First-principles data

crystal; case; method; remark; length of the O–Si bond [Å]; O–Hf bond length to the adsorbate [Å]
silanol-terminated SiO2 (α-cristobalite, (101) face) with 4.9 single ≡Si–OH sites per nm²; "surface O atom (bonded to Si, and to Hf of the adsorbate; 0.4 Å below the adsorbate-free surface's top heavy atom) beside the adsorbed product of the step Hf-O-H* + ZrCl4 → Hf-O-ZrCl3* + HCl (earlier: HfCl4 binds at O-H and loses Cl as HCl, then H2O replaces the grafted group's Cl with OH, releasing HCl (three times)), coverage 0.61 × 10¹⁴ cm⁻²"; r2SCAN+rVV10; the product may have lower forms; 1.62; 1.93